DFT results

crystal & system & method & remark & CQ(⁶⁹Ga) [MHz] & asymmetry parameter η & spin density integrated over the atom's Voronoi cell [electrons] & Ns↑ − Ns↓ in the atom's PAW sphere [electrons] & p-orbital spin population in the atom's PAW sphere [electrons] & Nd↑ − Nd↓ in the atom's PAW sphere [electrons] \\
\hline
wurtzite GaN & Li–P complex (Li_{Ga}–P_{N}), charge +1, spin 1/2, about C1 symmetry, nucleus: Ga with 4 N at 1.93 to 1.99 Å, 3.01 Å from the atom with the most spin & DFT-HSE06 & this charge is never the stable one & 16.9 & 0.49 & 0.004 & 0.001 & 0.002 & 0.001 \\